Formula & Symmetry & Method & CBM effective mass [m₀] \\
\hline
MgBeZn2Se4 & I-42m & DFT-LDA & 0.14 \\